Simulation summary

Task: estimate the HSE06 hybrid DFT result for YNbN2 (R-3m).
Answer: computed band gap 0.00 eV

Q: What does HSE06 hybrid DFT give for Ba2PtO3 (Immm)?
A: The computed band gap is 1.68 eV.